zinc-blende ZnSe (F-43m), In on Zn's site, charge +1, no free-carrier scattering, 1e20 defects/cm³ by PBEsol (partly with r2SCAN force constants) + T-matrix and Boltzmann transport (remark: the same calculation in r2SCAN missed its lab check on dopants that give free carriers; the defect's scattering is probably a little low) -> lattice thermal conductivity at 200 K 24.4 W/(m K), lattice thermal conductivity at 400 K 11.7 W/(m K), lattice thermal conductivity at 600 K 7.30 W/(m K)
aluminum antimonide (AlSb), P_Al center, net charge +1, 1 unpaired e⁻, 1E20 defects/cc, free-carrier scattering omitted by r2SCAN + T-matrix and Boltzmann transport (remark: this method missed its lab check on dopants that give free carriers; the defect's scattering is probably a little low; leaves out scattering by the defect's spin or reorientation) -> lattice thermal conductivity at 200 K 32.8 W/(m K), lattice thermal conductivity at 400 K 20.4 W/(m K), lattice thermal conductivity at 600 K 14.7 W/(m K)
4H-silicon carbide, Ir_C center, 4H polytype, C k site, charge state -1, Ir relaxed off-site, free-carrier scattering neglected, defect concentration 1×10²⁰ cm⁻³, directionally averaged by r2SCAN + T-matrix and Boltzmann transport (remark: this method missed its lab check on dopants that give free carriers; the defect's scattering is probably a little low) -> lattice thermal conductivity at 200 K 151 W/(m K), lattice thermal conductivity at 400 K 92.4 W/(m K), lattice thermal conductivity at 600 K 70.1 W/(m K)
cassiterite (tin dioxide), Fe_i center, 1 × 10^20 defects per cm^3, each with charge +2 and 4 unpaired electrons, no scattering by free carriers, mean over crystal directions by PBEsol (partly with r2SCAN force constants) + T-matrix and Boltzmann transport (remark: the same calculation in r2SCAN missed its lab check on dopants that give free carriers; the defect's scattering is probably a little low; leaves out scattering by the defect's spin or reorientation) -> lattice thermal conductivity at 200 K 35.5 W/(m K), lattice thermal conductivity at 400 K 19.4 W/(m K), lattice thermal conductivity at 600 K 13.4 W/(m K)
aluminum nitride (AlN), Ti_Al center, 1 × 10^20 defects per cm^3, each with charge -1 and 2 unpaired electrons, no scattering by free carriers, mean over crystal directions by HSE06 (partly with r2SCAN force constants) + T-matrix and Boltzmann transport (remark: the same calculation in r2SCAN missed its lab check on dopants that give free carriers; the defect's scattering is probably a little low; leaves out scattering by the defect's spin or reorientation) -> lattice thermal conductivity at 200 K 227 W/(m K), lattice thermal conductivity at 400 K 118 W/(m K), lattice thermal conductivity at 600 K 83.1 W/(m K)
zinc oxide (ZnO), Ce_Zn center, charge state +2, free-carrier scattering neglected, defect concentration 1 × 10²⁰ cm⁻³, directionally averaged by PBEsol (partly with r2SCAN force constants) + T-matrix and Boltzmann transport (remark: the same calculation in r2SCAN missed its lab check on dopants that give free carriers; the defect's scattering is probably a little low) -> lattice thermal conductivity at 200 K 29.3 W/(m K), lattice thermal conductivity at 400 K 17.3 W/(m K), lattice thermal conductivity at 600 K 12.1 W/(m K)
indium arsenide (InAs), Mo_In center, defect conc. 1E20/cm3, q = +1, 2 unpaired e⁻, excl. free-carrier scattering by r2SCAN + T-matrix and Boltzmann transport (remark: this method missed its lab check on dopants that give free carriers; the defect's scattering is probably a little low; leaves out scattering by the defect's spin or reorientation; the host's gap nearly or wholly closes in this functional) -> lattice thermal conductivity at 200 K 27.5 W/(m K), lattice thermal conductivity at 400 K 13.8 W/(m K), lattice thermal conductivity at 600 K 8.76 W/(m K)
silicon (Si), Ir_Si center, q = -1, defect density 1×10²⁰ cm⁻³, without phonon-carrier scattering by r2SCAN + T-matrix and Boltzmann transport (remark: this method missed its lab check on dopants that give free carriers; rough, as its electronic state depends on the k-points) -> lattice thermal conductivity at 200 K 46.1 W/(m K), lattice thermal conductivity at 400 K 32.6 W/(m K), lattice thermal conductivity at 600 K 25.6 W/(m K)
cubic indium oxide, Ru_In center, In(S6) site, +2 charge state, 3 unpaired electrons, without free-carrier scattering, defect density 1×10^20 cm^-3 by r2SCAN + T-matrix and Boltzmann transport (remark: this method missed its lab check on dopants that give free carriers; the defect's scattering is probably a little low; leaves out scattering by the defect's spin or reorientation; the change in the bonds probably reaches beyond the atoms calculated) -> lattice thermal conductivity at 200 K 20.5 W/(m K), lattice thermal conductivity at 400 K 9.12 W/(m K), lattice thermal conductivity at 600 K 6.12 W/(m K)
gallium nitride (GaN), Co_Ga center, charge state +2, free-carrier scattering neglected, defect concentration 1 × 10²⁰ cm⁻³, directionally averaged by r2SCAN + T-matrix and Boltzmann transport (remark: this method missed its lab check on dopants that give free carriers; the defect's scattering is probably a little low; the change in the bonds probably reaches beyond the atoms calculated) -> lattice thermal conductivity at 200 K 265 W/(m K), lattice thermal conductivity at 400 K 118 W/(m K), lattice thermal conductivity at 600 K 78.6 W/(m K)
indium nitride (InN), Zr_In center, charge state +1, free-carrier scattering neglected, defect concentration 1 × 10²⁰ cm⁻³, directionally averaged by r2SCAN + T-matrix and Boltzmann transport (remark: this method missed its lab check on dopants that give free carriers; the defect's scattering is probably a little low) -> lattice thermal conductivity at 200 K 130 W/(m K), lattice thermal conductivity at 400 K 61.3 W/(m K), lattice thermal conductivity at 600 K 39.7 W/(m K)
C (Fd-3m), Ru on C's site, charge +1, 1 unpaired electron, no free-carrier scattering, 1e20 defects/cm³ by r2SCAN + T-matrix and Boltzmann transport (remark: this method missed its lab check on dopants that give free carriers; leaves out scattering by the defect's spin or reorientation; rough, as its electronic state depends on the k-points; sensitive to a small gap between the defect's levels) -> lattice thermal conductivity at 200 K 649 W/(m K), lattice thermal conductivity at 400 K 443 W/(m K), lattice thermal conductivity at 600 K 401 W/(m K)